Crystal, Space group, Case, Functional, Remark, Result
wurtzite gallium nitride, "P63mc, #186", "complex formed by an interstitial fluorine atom and iron substituting for gallium, spin magnetic moments of 3 and 4 μB in charge states +1 and 0, respectively, metastable in charge state 0", DD-r2SCAN, the same atoms are lower as another defect; may be a broken-symmetry spin state; the pair isn't bound at some charges; such values missed their lab check, "vertical transition energy for radiative electron capture, initial charge state +1 2.48 eV; vertical valence-band-to-defect transition energy, initial charge +1 1.21 eV"
"p(2×2)-reconstructed Ge(100) slab (initially adsorbate-free, tilted dimers) with HBr added at an areal density of 4.7 nm⁻²", -, "recoil ejection of Br from the surface, PKA: outermost Br with 1 Br–Ge bond to the surface, direction: outward normal, cell: 1.28 nm², temperature: 0 K", HSE06 on r2SCAN geometries, the same calculation in r2SCAN missed its lab check on differences between elements' cohesive energies, ΔE for removal of neutral Br to infinity (all atoms frozen) 3.23 eV
non-crystalline In–Ga–Zn oxide with [In]:[Ga]:[Zn] = 5:1:6, -, "O atom (bonded to 3 In and 1 Zn at 2.19 to 2.27 Å), undefected host, quenched structure no. 7", LAK on r2SCAN geometries, such values missed their lab check; a learned potential made the glass, ¹⁷O QCC (C_Q) 2.79 MHz
single interstitial W atom in a-TiO2, -, "ensemble mean over amorphous models, lowest-energy site in each", PBEsol on r2SCAN geometries, "not checked against measurements; a learned potential made the glass; charge or spin leaves the guest in some cells; a charge between them is left out, as it didn't stay on the guest", E(6+/4+) - E_VBM 2.21 eV